Simulation summary

AlGaSb2O8 [P2] / HSE (remark: doubtful: it includes the strain energy of another functional's geometry) / energy of mixing from GaSbO4 and AlSbO4 in the Pnc2 structure: 0.714 meV/atom